alpha-chromium oxide hydroxide (R3m, No. 160) / r2SCAN+U+rVV10 (remark: without LO-TO splitting) / highest optical phonon frequency at Γ: 1973 cm⁻¹
Sn$_{2}$Nb$_{2}$O$_{7}$ (C2/m, No. 12) / DFT (r2SCAN) (remark: without LO-TO splitting) / highest optical phonon frequency at Γ: 832 cm⁻¹
BaCaAl$_{4}$O$_{8}$ (Imm2, No. 44) / DFT (r2SCAN) (remark: without LO-TO splitting) / highest optical phonon frequency at Γ: 898 cm⁻¹
Ru$_{3}$Sn$_{7}$ (Im$\bar{3}$m, No. 229) / DFT (r2SCAN) (remark: without LO-TO splitting) / highest optical phonon frequency at Γ: 234 cm⁻¹
Ga$_{2}$TeS$_{2}$ (I4$_{1}$md, No. 109) / r2SCAN+rVV10 (remark: without LO-TO splitting) / highest optical phonon frequency at Γ: 392 cm⁻¹
Sr$_{3}$Sc$_{2}$TeO$_{9}$ (P$\bar{3}$m1, No. 164) / DFT (r2SCAN) (remark: has imaginary modes; without LO-TO splitting) / highest optical phonon frequency at Γ: 827 cm⁻¹
YSb5O12 (R-3m) / DFT (r2SCAN) (remark: without LO-TO splitting) / highest optical phonon frequency at Γ: 819 cm⁻¹
Cd$_{2}$ZnS$_{3}$ (Imm2, No. 44) / DFT (r2SCAN) (remark: without LO-TO splitting) / highest optical phonon frequency at Γ: 313 cm⁻¹